formula  symmetry  theory  enthalpy of formation [eV per atom]
Ta3Ir2PdGaIn2  Amm2  PBEsol  -0.3